Simulation summary

* YScO3 (Ibca), (011) surface, ending in O over YO, from the bulk band edges: hybrid DFT (HSE06) IP 6.18 eV
* HfFeRhGa (F-43m), (110) surface, ending in HfFeRhGa over HfFeRhGa: DFT (r2SCAN) isotropic surface stress f (tensile positive) 1.8 N/m
* monoclinic hafnium dioxide, Al atom occupying a Hf lattice site neighboring a Lu atom occupying a Hf lattice site (Al_Hf–Lu_Hf): hybrid DFT (HSE06) (remark: the host may rearrange around Al_Hf–Lu_Hf(+1); a lower state of Al_Hf–Lu_Hf(+1) may be missing; the host may rearrange around Al_Hf(+1)) binding energy for Al_Hf^• + Lu_Hf^× -> (Al_Hf-Lu_Hf)^• (isolated defects minus complex) 1.71 eV
* rhombohedral BaBiO3 (R-3): DFT (r2SCAN) E_f -1.99 eV atom⁻¹